Computed values

At the SevenNet-0 (machine-learned potential) level, HfZrGe2O8 (I-4, no. 82) shows an atomic volume of 10.7 Å³/atom.

At the PET-MAD-S 1.6 (machine-learned potential) level, Ga2AlBP4 (Pm, no. 6) shows an atomic volume of 18.0 Å³/atom.